Crystal; Case; Theory; Remark; Result
pristine (110) face of NiAl; ordered monolayer of the amine C8H19N (R-NH2 → RNH2*, R = octyl); rev-vdW-DF2; this kind of calculation missed its lab check; packing density with the lower energy per molecule (3.46 vs. 4.33) 3.46 molecules/nm²
bare β-Mo₂N(001); ordered monolayer of the carboxylic acid C19H38O2 (R-COOH → RCOO* + ½ H2, R = octadecyl); optB88-vdW on rev-vdW-DF2 geometries; "this kind of calculation missed its lab check; r2SCAN+rVV10's magnetism here may be an artefact"; packing density with the lower energy per molecule (3.69 vs. 5.54) 5.54 molecules/nm²
bare Pd(111); ordered monolayer of the phosphonic acid C10H6F17O3P (R-PO(OH)2 → RPO3H* + ½ H2, R = 1H,1H,2H,2H-perfluorodecyl); optB88-vdW on rev-vdW-DF2 geometries; "this kind of calculation missed its lab check; r2SCAN+rVV10's magnetism here may be an artefact; at one density or more, without spin, though the layer may be magnetic"; surface density that minimises the energy per adsorbed molecule (2.54, 3.05 and 3.81 compared) 3.05 molecules/nm²
bare Cu(110); ordered monolayer of the phosphonic acid C4H11O3P (R-PO(OH)2 → RPO3H* + ½ H2, R = butyl); r2SCAN+rVV10 on rev-vdW-DF2 geometries; this kind of calculation missed its lab check; surface density that minimises the energy per adsorbed molecule (3.19, 3.72 and 4.46 compared) 4.46 molecules/nm²
adsorbate-free Ru(101̄0) surface; ordered monolayer of the thiol C8H18S (R-SH → RS* + ½ H2, R = octyl); r2SCAN+rVV10 on rev-vdW-DF2 geometries; this kind of calculation missed its lab check; packing density with the lower energy per molecule (3.49 vs. 4.36) 3.49 molecules/nm²
adsorbate-free Al(111) surface; ordered monolayer of the carboxylic acid C12H24O3 (R-COOH → RCOO* + ½ H2, R = 11-hydroxyundecyl); rev-vdW-DF2; this kind of calculation missed its lab check; surface density that minimises the energy per adsorbed molecule (3.63, 4.15 and 4.84 compared) 3.63 molecules/nm²
pristine (110) face of RuO₂; ordered monolayer of C6H6O (R-OH → RO* + H*, R = phenyl, H* on a surface anion); BEEF-vdW on rev-vdW-DF2 geometries; "this kind of calculation missed its lab check; r2SCAN+rVV10's magnetism here may be an artefact; at one density or more, without spin, though the layer may be magnetic"; surface density that minimises the energy per adsorbed molecule (2.55, 3.4 and 5.1 compared) 2.55 molecules/nm²
bare monoclinic HfO2(001); ordered monolayer of the alcohol C10H5F17O (R-OH → RO* + H*, R = 1H,1H,2H,2H-perfluorodecyl, H* on a surface anion); optB88-vdW on rev-vdW-DF2 geometries; "this kind of calculation missed its lab check; at one density or more, the reference surface relaxed to a lower form"; surface density that minimises the energy per adsorbed molecule (1.9, 2.53 and 3.79 compared) 1.90 molecules/nm²
adsorbate-free Ta(110) surface; ordered monolayer of the thiol C7H8S (R-SH → RS* + ½ H2, R = benzyl); optB88-vdW on rev-vdW-DF2 geometries; "this kind of calculation missed its lab check; at one density or more, a packing with broken molecules is lower, so the layer may not last; at one density or more, a ring has leant over, and binds through its carbons"; surface density that minimises the energy per adsorbed molecule (3.72, 4.35 and 5.21 compared) 3.72 molecules/nm²
bare W(110); ordered monolayer of the carboxylic acid C12H25NO2 (R-COOH → RCOO* + ½ H2, R = 11-aminoundecyl); rev-vdW-DF2; "this kind of calculation missed its lab check; at one density or more, a carboxylate has bent over, and binds through its carbon too"; surface density that minimises the energy per adsorbed molecule (3.54, 4.04 and 4.72 compared) 3.54 molecules/nm²
bare tetragonal SrTiO3(001), SrO-ended; ordered monolayer of the phosphonic acid C6H7O3P (R-PO(OH)2 → RPO3H* + H*, R = phenyl, H* on a surface anion); rev-vdW-DF2; "this kind of calculation missed its lab check; at one density or more, protons moved, so the layer isn't quite the equation's product; at one density or more, includes a rearrangement of the surface"; surface density that minimises the energy per adsorbed molecule (2.2, 3.3 and 4.95 compared) 2.20 molecules/nm²
bare β-Ga2O3(010); ordered monolayer of the alcohol C12H26O (R-OH → RO* + H*, R = dodecyl, H* on a surface anion); rev-vdW-DF2; "this kind of calculation missed its lab check; at one density or more, includes a rearrangement of the surface"; surface density that minimises the energy per adsorbed molecule (1.46, 2.91 and 4.37 compared) 1.46 molecules/nm²